Computed values

the aqueous equilibrium [La(OH)3(H2O)5] ⇌ [La(OH)4(H2O)2]⁻ + 2 H2O + H⁺ / PBE0-D3(BJ)/SMD//B3LYP-D4 with 12 explicit outer waters (remark: the same calculation in ωB97M-V/SMD missed its lab check; the method's mean absolute error on like measurements is 2.2 log units) / acid dissociation constant (pKa) at 25 °C: 10.9